Simulation summary

1. the reaction RuCp2* → Ru(Cp)* + (Cp)* on Ru(10-15) precovered with 1.8 (Cp) per nm², 1.69 nm² cell: r²SCAN+rVV10//rev-vdW-DF2 (remark: the same calculation in rev-vdW-DF2 missed its lab check on clean surfaces' barriers) ETS relative to the gas-phase reactant -2.77 eV
2. bond-breaking step MoOCl3* → MoOCl2* + chlorine adatom on molybdenum (110) with a preadsorbed CH3 density of 7.1 nm⁻², 1.12 nm² cell: rev-vdW-DF2 (remark: this method missed its lab check on clean surfaces' barriers; the barrier may be too high, as the path starts above the reactants' lowest state; the saddle has no imaginary mode on a rigid slab; the layer rearranges into a higher form than its reference, and a lower one may exist; an earlier saddle may be higher) ETS relative to the gas-phase reactant -1.65 eV, coverage-induced shift of the transition-state energy from its clean-surface value, both relative to the gas phase 3.51 eV